compound & system & theory & remark & result \\
\hline
an O vacancy with added N near the interface of amorphous HfO2 on amorphous In3GaZn2O8 & 6.4 Å into the amorphous In3GaZn2O8 from interface 1 & DFT-HSE06 & one site in one model; the glass itself may hold the carrier; includes a wider rearrangement of the stack; this method missed its lab check & trap energy ET − EV for the +2/0 transition, with respect to the a-In3GaZn2O8 valence band 1.94 eV; trap energy ET − EV for the +2/-1 transition, with respect to the a-In3GaZn2O8 valence band 1.87 eV \\
O-deficient site (V_O) with added N close to the a-Al2O3/a-In3GaZn2O8 interface & 2.6 Å into the amorphous In3GaZn2O8 from interface 1 & DFT-HSE06 & one site in one model; a metastable level; this method missed its lab check & trap energy ET − EV for the +1/0 transition, with respect to the a-In3GaZn2O8 valence band 1.06 eV \\